{"formula": "amorphous InGaZnO4 cooled from the melt at 3 K/ps", "case": "O atom (bonded to 2 In and 1 Ga; 2.89 Å from the defect) at an O vacancy (charge +2; the missing O was bonded to 2 In, 1 Ga and 1 Zn; nearest metals In at 2.4 Å, In at 2.5 Å, Zn at 2.5 Å, Ga at 2.9 Å and Ga at 3.4 Å)", "xc": "HSE06 on r2SCAN geometries", "remark": "such values missed their lab check; a learned potential made the glass", "¹⁷O C_Q [MHz]": 5.82}
{"formula": "amorphous phase of In-Ga-Zn-O with 3:1:2 cation stoichiometry", "case": "O atom (bonded to 1 Ga and 2 Zn; to 2 Ga and 1 Zn without the defect; 2.90 Å from the defect) at an O vacancy holding one H (charge +1; as H on metal; the missing O was bonded to 1 In, 1 Ga and 2 Zn; nearest metals Ga at 1.7 Å, In at 2.2 Å, Zn at 2.9 Å, Zn at 3.0 Å and Zn at 3.0 Å)", "xc": "r2SCAN", "remark": "such values missed their lab check; a learned potential made the glass; includes a lasting rearrangement of the glass", "¹⁷O C_Q [MHz]": 4.82, "η_Q": 0.39}
{"formula": "amorphous phase of In-Ga-Zn-O with 2:1:1 cation stoichiometry", "case": "O atom (of a hydroxyl; neighbours Ga at 1.92 Å (which has 5 O), Zn at 2.03 Å (5 O), In at 2.35 Å (4 O); H at 0.975 Å; 0.98 Å from the defect) at interstitial H (charge -1; as a hydroxyl; nearest metals Ga at 2.4 Å, Zn at 2.6 Å, Ga at 2.6 Å, Ga at 2.6 Å and In at 2.9 Å)", "xc": "HSE06 on r2SCAN geometries", "remark": "such values missed their lab check; a learned potential made the glass; the structure isn't a minimum in HSE06; metals trap two of the electrons, and in HSE06 such forms are almost never as stable as charge +1; includes a lasting rearrangement of the glass", "¹⁷O C_Q [MHz]": -5.99, "η_Q": 0.45}
{"formula": "amorphous phase of In-Ga-Zn-O with 5:1:6 cation stoichiometry", "case": "O atom (bonded to 1 In and 3 Zn; 2.64 Å from the defect) at an O vacancy holding two H (charge 0; as two H on metals; the missing O was bonded to 1 In and 3 Zn; nearest metals Zn at 1.9 Å, Zn at 1.9 Å, In at 2.1 Å, Zn at 2.2 Å and In at 3.6 Å)", "xc": "LAK on r2SCAN geometries", "remark": "such values missed their lab check; a learned potential made the glass", "¹⁷O C_Q [MHz]": 4.20}